Simulation summary

Crystal	Symmetry	Functional	Volume [Å³ per atom]
Sr2SbF	P4/nmm	r2SCAN	27.7
InGeSb	P3_1	r2SCAN+rVV10	30.4
IrFeV2	P4/mmm	r2SCAN	13.1
CoFeNbMg3	F-43m	r2SCAN	17.4
FePdSnGeS4	P21	r2SCAN+rVV10	17.6
Cu2SiS3	Imm2	r2SCAN	17.4
InMg3LaAs4	Pnma	r2SCAN+rVV10	26.3
Mn7C	Cmcm	r2SCAN	13.2